Simulation summary

[ωB97M(2) with measured sublimation enthalpies and rev-vdW-DF2's formation energy of the solid] reaction TiF4(g) + 3 SiCl4(g) + 6 H2(g) → TiSi2(s) + SiF4(g) + 12 HCl(g) (remark: the same calculation in ωB97M-V missed its lab check): ΔrH(298 K) = 7.12 eV
[r²SCAN+rVV10] amorphous Si₃₆O₇₅H₆ cell representing SiO₂ with one OH per six silicon atoms, reaction Si-OH + HCl → Si-Cl + H2O of one molecule with one Si-OH bond, one 1.62 Å bond screened for low product energy, nearest neighbours 4 O for the attacked Si and 1 H plus 1 Si for the leaving O, whose bond angle is 124° (remark: the glass is a bond-switching model): zero-point energy correction to the pre-reaction complex energy (relative to the free gas and the empty glass) = 0.07 eV, zero-point energy correction to the transition-state energy relative to the free gas and the empty glass = 0.13 eV, ΔZPE of reaction (free gas + empty glass → reacted glass + gas-phase by-product) = 0.05 eV